{"formula": "CsMoO₂F₃(112) surface", "sg": "Imma", "xc": "DFT (r2SCAN)", "surface energy [J/m2]": 0.19}
{"formula": "GaSiO₃(11-20) surface", "sg": "P-31m", "xc": "DFT (r2SCAN)", "surface energy [J/m2]": 1.27}
{"formula": "Tl₂Cu₂ZrTe₄(40-3) surface", "sg": "C2/m", "xc": "DFT (r2SCAN)", "surface energy [J/m2]": 0.20}
{"formula": "Ba₂HfSnO₆(210) surface", "sg": "Fm-3m", "xc": "DFT (r2SCAN)", "surface energy [J/m2]": 1.50}
{"formula": "Al₂GeS(001) surface", "sg": "I-42d", "xc": "r2SCAN+rVV10", "surface energy [J/m2]": 1.10}
{"formula": "Y₂Al₂Ge₃(001) surface", "sg": "C2/m", "xc": "DFT (r2SCAN)", "surface energy [J/m2]": 0.87}
{"formula": "WMoC2", "sg": "Pmm2", "case": "(011) surface", "xc": "DFT (r2SCAN)", "surface energy [J/m2]": 3.72}
{"formula": "AgCuIn₁₀S₁₆(110) surface", "sg": "P-4m2", "xc": "DFT (r2SCAN)", "surface energy [J/m2]": 0.34}
{"formula": "WNi₆Al(001) surface", "sg": "P4/mmm", "case": "spin-restricted", "xc": "DFT (r2SCAN)", "surface energy [J/m2]": 2.18}
{"formula": "RaYInO₄(010) surface", "sg": "Pca2₁", "xc": "DFT (r2SCAN)", "surface energy [J/m2]": 0.75}
{"formula": "MgZn₂Te₃(101) surface", "sg": "Cc", "xc": "DFT (r2SCAN)", "surface energy [J/m2]": 0.33}
{"formula": "MgCd₂S₃(310) surface", "sg": "Cmc2₁", "xc": "r2SCAN+rVV10", "surface energy [J/m2]": 0.60}
{"formula": "ZnSnAsP(101) surface", "sg": "I2₁2₁2₁", "xc": "DFT (r2SCAN)", "surface energy [J/m2]": 0.71}
{"formula": "MgCd₂O₃(001) surface", "sg": "Cmcm", "xc": "DFT (r2SCAN)", "surface energy [J/m2]": 0.63}
{"formula": "CsMgSbTe3", "sg": "Cmc21", "case": "(130) surface", "xc": "r2SCAN+rVV10", "remark": "perhaps lowered by a distortion", "surface energy [J/m2]": 0.29}
{"formula": "CsLaS₂(10-14) surface", "sg": "R-3m", "xc": "DFT (r2SCAN)", "surface energy [J/m2]": 0.34}